When a Cl–La defect pair (Cl_O–La_Zr) in monoclinic ZrO2 in No. 14 (defect charge +1, S = 1/2, O position (3 × Zr, d_avg = 2.09 Å), ~C1 point symmetry) is calculated with r2SCAN on HSE06 geometries (remark: this charge is never the stable one), the combined contribution of all chlorine atoms to the net spin magnetisation is 0.16 electrons, the combined contribution of all lanthanum atoms to the net spin magnetisation is 0.00 electrons, the combined contribution of all oxygen atoms to the net spin magnetisation is 0.85 electrons and the combined contribution of all zirconium atoms to the net spin magnetisation is -0.01 electrons.